DFT results

* Σ21 (111) twist grain boundary in fcc Ag: LAK + Landauer transport (remark: the same calculation in r2SCAN missed its lab check) specific resistance 0.0831 fΩ m², mean electron reflection probability 6.73 %, Landauer conductance per area 0.8095 ×10¹⁵ S/m²